First-principles data

LDA predicts that ThHgBiN (P4/nmm) has a net magnetization of 0.00 μB/atom. optB88-vdW gives rhombohedral LuScSe₃ (R3̄) a net magnetization of 0.00 μB/atom. r2SCAN gives cubic H₆Rb₃Rh (Fm3̄m) a net magnetization of 0.00 μB/atom. r2SCAN+rVV10 gives RbTaOCl4 (P4) a net magnetization of 0.00 μB/atom. PBEsol gives cubic BiDyRh (F4̄3m) (remark: 4f moments left out) a net magnetization of 0.00 μB/atom. r2SCAN predicts that Sr2NiN2 (I4/mmm) (remark: the magnetic order is undecided) has a net magnetization of 0.00 μB/atom. r2SCAN predicts that hexagonal LaPbRh (P6̄2m) has a net magnetization of 0.00 μB/atom. r2SCAN gives tetragonal Bi₃F₁₆Li₂Tl (P4̄) a net magnetization of 0.00 μB/atom. r2SCAN gives tetragonal CaCu₂LiN₂ (P4̄m2) (remark: the magnetic order is undecided) a net magnetization of 0.17 μB/atom. r2SCAN gives tetragonal AlGaNa₂O₈Si₂ (P4̄) a net magnetization of 0.00 μB/atom. r2SCAN gives cubic H₆NaTcZr (F4̄3m) a net magnetization of 0.00 μB/atom. r2SCAN gives monoclinic O₉Re₂Sn (C2/c) a net magnetization of 0.00 μB/atom. r2SCAN predicts that orthorhombic BiHK₂ (Cmcm) has a net magnetization of 0.00 μB/atom. PBE predicts that LiMg2In (Pmmn) has a net magnetization of 0.00 μB/atom. r2SCAN predicts that hexagonal Hg₂Li₃Ra (P6/mmm) has a net magnetization of 0.00 μB/atom. r2SCAN predicts that rhombohedral Au₇Rb₄Sn₂ (R3̄m) has a net magnetization of 0.00 μB/atom. r2SCAN+D4 predicts that triclinic B₂F₇Ga (P1) has a net magnetization of 0.00 μB/atom. r2SCAN predicts that orthorhombic P₂Tc (Pnnm) has a net magnetization of 0.00 μB/atom. r2SCAN gives cubic GaRu₂Zr (Fm3̄m) a net magnetization of 0.00 μB/atom. r2SCAN predicts that CaCu5-type SrCu5 (P6/mmm) has a net magnetization of 0.00 μB/atom. r2SCAN predicts that Zr3In (I4/mmm) has a net magnetization of 0.00 μB/atom. r2SCAN gives rhombohedral MgCO₃ (magnesium carbonate) (R32) a net magnetization of 0.00 μB/atom. r2SCAN+rVV10 predicts that monoclinic BeCN₂ (Pc) has a net magnetization of 0.00 μB/atom. r2SCAN+rVV10 gives rhombohedral Cl₂Hf₂N₂Ti (R3m) a net magnetization of 0.00 μB/atom. r2SCAN+U gives LiVO2 (I41/amd) a net magnetization of 0.00 μB/atom. HSE06+D3 gives SrSn2P2 (R-3m) a net magnetization of 0.00 μB/atom. r2SCAN predicts that tetragonal Au₂BaSb₂ (P4/nmm) has a net magnetization of 0.00 μB/atom. r2SCAN gives cubic Co₂SiV (Fm3̄m) a net magnetization of 0.75 μB/atom. r2SCAN gives hexagonal Na₂O (disodium oxide) (P6₃mc) a net magnetization of 0.00 μB/atom. r2SCAN gives La2Ni2Sn (Immm) a net magnetization of 0.00 μB/atom. r2SCAN+D4 gives rhombohedral ScOI (scandium oxyiodide) (R3̄m) a net magnetization of 0.00 μB/atom. PBE gives hexagonal Ga₂Li (P6/mmm) a net magnetization of 0.00 μB/atom.